DFT results

the reaction CHOH* → HCO* + H* on Si-terminated C49-TiSi2(021) (axes a < c < b) / RPBE//rev-vdW-DF2 (remark: not checked against measurements) / reaction energy with each species adsorbed separately: -0.71 eV
Ti(0001) with 3.4 Cl/nm² on the terrace, etch step *TiCl + *Cl → TiCl2(g) (the Ti is an adatom, and takes Cl from the terrace), 1.19 nm² slab cell / r2SCAN+rVV10 (remark: not checked against measurements; r2SCAN+rVV10's magnetism here may be an artefact; the open-shell product is less sure) / reaction energy with the separated products as the final state: 4.55 eV / desorption energy (E_des) of the gas-phase product: 4.55 eV / ΔE_des of the volatile product from its most stable adsorbed configuration located: 4.70 eV
the reaction OH* → H* + O* on Rh(211) / rev-vdW-DF2 (remark: not checked against measurements) / reaction energy with each species adsorbed separately: 0.11 eV
otherwise hydrogen-passivated GaN(0001) with an in-plane strain of −1.5%, reaction CH3* + H* → CH4(g) (recombinative desorption) at two neighbouring top atoms (Ga-CH3 and Ga-H), H on 3 of every 4 surface atoms, 1.02 nm² slab cell / r2SCAN+rVV10 (remark: not checked against measurements) / ΔE to the non-interacting products (reaction energy): 2.11 eV / reaction energy ΔE before by-product desorption, products adsorbed: 2.10 eV / E_des of the gaseous product: 0.01 eV
AlH(N(CH₃)₃)* → AlH* + N(CH₃)₃* on the Mo(110) surface / RPBE//rev-vdW-DF2 (remark: this method puts whole depositions too far uphill) / reaction energy with each species adsorbed separately: 0.89 eV
amorphous SiO2 with 4.1 OH per nm², reaction O-[C6H15Si]* + Hf(NMe2)4 → O-Hf(NMe2)3* + [C6H15Si]NMe2 (Hf(NMe2)4 = tetrakis(dimethylamido)hafnium) at a full inhibitor layer of butyl(dimethylamino)dimethylsilane (bound by SiMe2(nBu)(NMe2) + H* → SiC6H15* + C2H7N; 2.1 per nm²), less one molecule per cell,, 1.45 nm² cell / rev-vdW-DF2//r2SCAN+rVV10 (remark: not checked against measurements; one patch of a glass that a learned potential made; the slab has a lower form) / energy change of reaction from isolated reactants to adsorbed products: -0.37 eV / net reaction energy with reactants and products at infinite separation: -0.06 eV
a-Al₂O₃ slab with 7.2 surface OH per nm², reaction Si(nPr)Cl3 → Si(nPr)Cl2* + Cl* (Si(nPr)Cl3 = trichloro(propyl)silane), in-plane cell area 1.11 nm² / ωB97M-V//r2SCAN+rVV10 (remark: not checked against measurements; one patch of a glass that a learned potential made; the slab has a lower form) / energy change of reaction from isolated reactants to adsorbed products: -0.52 eV
clean W(110), reaction SiH3(NiPr2) → SiH2(NiPr2)* + H* (SiH3(NiPr2) = (diisopropylamino)silane) at a full inhibitor layer of (dimethylamino)trimethylsilane (bound by SiMe3(NMe2) → SiC5H14N* + ½ H2; 2.0 per nm²), in-plane cell area 1.48 nm² / optB88-vdW//r2SCAN+rVV10 (remark: not checked against measurements; other bonds change too; the inhibitors move aside, over an unknown barrier) / energy change of reaction from isolated reactants to adsorbed products: -2.33 eV
reaction Ta((CH3)3CNH)(NH3)* → Ta((CH3)3CN)(NH3)* + H* on N-terminated ε-TaN(10-11) / optB88-vdW//rev-vdW-DF2 (remark: this method puts whole depositions too far uphill) / reaction energy with each species adsorbed separately: -0.89 eV
TiN(100) (clean surface), reaction [C6H6N]* + MoO2Cl2 → Cl* + [C6H6N]MoO2Cl at a full inhibitor layer of aniline (bound by aniline → C6H6N* + ½ H2; 4.5 per nm²), in-plane cell area 1.78 nm² / r2SCAN+rVV10 (remark: not checked against measurements) / net reaction energy with reactants and products at infinite separation: -0.03 eV
cyclo[C(CHCH₃)CHCHCHCH]* + * → cyclo[C(CHCH₂)CHCHCHCH]* + H* over Ni(111) / optB88-vdW//rev-vdW-DF2 (remark: not checked against measurements) / reaction energy with each species adsorbed separately: -0.06 eV
hydroxylated monoclinic ZrO2(-111), with 4.5 bridging OH per nm², reaction O-H* + MoO2Cl2 → O-MoO2Cl* + HCl at a full inhibitor layer of butanal (bound by butanal + H* → C4H9O*; 3.0 per nm²), less one molecule per cell,, 1.33 nm² cell / HSE06-D3(BJ)//r2SCAN+rVV10 (remark: not checked against measurements; other bonds change too) / net reaction energy with reactants and products at infinite separation: -0.95 eV
SiF₃CH₃* dissociation to CH₃* + SiF₃* on Si-terminated MoSi₂(112) (tetragonal phase) / optB88-vdW//rev-vdW-DF2 (remark: not checked against measurements) / reaction energy with each species adsorbed separately: -0.83 eV
bare Pt(111), reaction Hf(NEtMe)4 → C12H31HfN4* + H* (by C-H scission; Hf(NEtMe)4 = tetrakis(ethylmethylamido)hafnium), 1.07 nm² cell / rev-vdW-DF2//r2SCAN+rVV10 (remark: not checked against measurements; its electronic state is in doubt) / reaction energy from the separated reactants to the adsorbed products, with the surface annealed: -3.37 eV
the reaction SiH2N(C(CH3)(NCH3))(CH3)* → SiHN(C(CH3)(NCH3))(CH3)* + H* on Co/Si-terminated CoSi(100) / rev-vdW-DF2 (remark: not checked against measurements) / reaction energy with each species adsorbed separately: 0.32 eV
the reaction HBr* → Br* + H* on Al-terminated Al3Ta(110) / RPBE//rev-vdW-DF2 (remark: not checked against measurements) / reaction energy with each species adsorbed separately: -1.27 eV
AlH₃(N(CH₃)₃)* → AlH₃* + N(CH₃)₃* on the Ir(111) surface / rev-vdW-DF2 (remark: this method puts whole depositions too far uphill; a bond is so stretched that an adsorbate may be little more than its pieces) / reaction energy with each species adsorbed separately: 0.21 eV
clean Ru(0001), reaction Hf(NEtMe)4 → Hf(NEtMe)3* + NEtMe* (Hf(NEtMe)4 = tetrakis(ethylmethylamido)hafnium) at a full inhibitor layer of ethanol (bound by EtOH → C2H5O* + ½ H2; 5.7 per nm²), less one molecule per cell,, in-plane cell area 1.57 nm² / r2SCAN+rVV10 (remark: not checked against measurements; a product has no bond to the surface, and might desorb; includes a rearrangement of the surface; the inhibitors move aside, over an unknown barrier) / energy change of reaction from isolated reactants to adsorbed products: -1.21 eV
reaction SiN* → N* + Si* on Si-terminated Mo₃Si(110) / r2SCAN+rVV10//rev-vdW-DF2 (remark: not checked against measurements) / reaction energy with each species adsorbed separately: 0.46 eV
clean silicon (001) surface with a 2×1 reconstruction, reaction AsH3(g) → AsH2* + H* (dissociative adsorption) at neighbouring atoms of two dimers in one row (bare Ge and bare Ge), in-plane supercell area 2.36 nm² / r2SCAN+rVV10 (remark: not checked against measurements; a state with two lone dangling bonds may have a lower, spin-polarized form) / reaction energy from separated reactants to product: -1.74 eV
reaction Rh(Me-amd)* → Rh* + Me-amd* on Si-terminated MnP-type RhSi(011) (axes b < a < c), Me-amd: N,N'-dimethylacetamidinate / RPBE//rev-vdW-DF2 (remark: this method puts whole depositions too far uphill) / reaction energy with each species adsorbed separately: 0.14 eV
splitting of chemisorbed CHCHCHC into adsorbed CCHCHC and a hydrogen adatom on Al-terminated θ-CuAl₂(001) / optB88-vdW//rev-vdW-DF2 (remark: not checked against measurements) / reaction energy with each species adsorbed separately: 0.43 eV
Al(CH₃)Br dissociation into AlBr and CH₃ on the Al-terminated (110) surface of γ-TiAl / r2SCAN+rVV10//rev-vdW-DF2 (remark: this method puts whole depositions too far uphill; the slab's lower magnetic state isn't used) / reaction energy with each species adsorbed separately: 0.42 eV
Co(0001) with 4.8 Cl/nm² on the terrace, etch step *CoCl2 + *Cl → CoCl3(g) (the Co is an adatom, and takes Cl from the terrace), 0.84 nm² slab cell / r2SCAN+rVV10 (remark: not checked against measurements) / E_rxn to the adsorbed product state: -0.15 eV